Simulation summary

## Hf2ZrRh6Ga3 [Immm]
HSE06 results
ΔHf: -1.15 eV per atom

## cubic TiPdCuIn [F-43m, no. 216]
PBEsol results
ΔHf: -0.39 eV per atom

## tetragonal titanium diboride (TiB2) [I41/amd, no. 141]
PBEsol results
ΔHf: -1.11 eV per atom
expt.: TiB2 (hexagonal, P6/mmm): formation enthalpy -315.9 kJ/mol (298 K)

## tetragonal MgSc3Ir2 [P4/mmm, no. 123]
HSE06 results
ΔHf: -0.88 eV per atom

## triclinic Zr4S2TeSe5 [P1, no. 1]
LDA results
remark: doubtful: it includes the strain energy of another functional's geometry
ΔHf: -1.35 eV per atom

## tetragonal SrAc2S2H4 [I4/mmm, no. 139]
HSE06 results
ΔHf: -1.36 eV per atom

## LuWO4 [Cmmm]
PBEsol results
ΔHf: -2.65 eV per atom

## rhombohedral SnZn4SSe4 [R3m, no. 160]
MACE-MPA-0 (machine-learned potential) results
ΔHf: -0.62 eV per atom

## Pd2PtSn4 [C2/m]
PBEsol results
ΔHf: -0.53 eV per atom

## triclinic Cu2TlAlOSe3 [P1, no. 1]
PBEsol results
ΔHf: -0.54 eV per atom

## trigonal RbLiCdF6 [P312, no. 149]
r2SCAN+SOC results
ΔHf: -2.07 eV per atom

## monoclinic Ag3Au3Zn4 [C2/m, no. 12]
PBEsol results
ΔHf: -0.16 eV per atom

## tetragonal WRh4 [I4/mmm, no. 139]
LAK results
remark: doubtful: it includes the strain energy of another functional's geometry
ΔHf: -0.03 eV per atom

## ZnCdSe2 [P-4m2]
PBEsol results
ΔHf: -0.60 eV per atom

## BaTiS3 [C2/m]
r2SCAN+SOC results
ΔHf: -1.97 eV per atom

## orthorhombic HfTi2Rh3Ni2B [Amm2, no. 38]
r2SCAN results
ΔHf: -0.76 eV per atom